First-principles data

formula; symmetry; case; theory; result
LiNa3S4; P3m1; -1% biaxial strain in the (0001) plane; PBEsol+D3(BJ); "E_strained − E_unstrained 1.066 meV/atom; mean biaxial stress (tension positive) -0.903 GPa"
MoTaAs3; C2/m; +1% uniaxial strain along [100]; PW91; average DOS within approximately ±0.2 eV of the Fermi level 0.441 states/eV per atom